TiVO<sub>4</sub> (010) (Pmn2<sub>1</sub>), 11.1 Å thick layer by DFT (r2SCAN) (remark: doubtful: it includes the strain energy of another functional's geometry) => surface formation energy 0.7 J/m²
ZrNbC<sub>2</sub> (R-3m), substitutional Ti impurity at the Nb site, 1 of 7 replaced by DFT-PBEsol => DOS near E<sub>F</sub> (about ±0.4 eV) 0.293 states/eV per atom
SnGe<sub>2</sub>Si<sub>3</sub>N<sub>8</sub> (C2), neutral N monovacancy (site 1 of 4), 28 atoms/cell by DFT-PBEsol => mean outward relaxation of the nearest neighbours around the defect -0.016 Å, largest displacement magnitude among host-lattice atoms 0.166 Å
Hf<sub>2</sub>CN (R-3m), substitutional Zr impurity at the Hf site, 1 of 14 replaced by DFT-PBEsol => substitutional energy 0.1 eV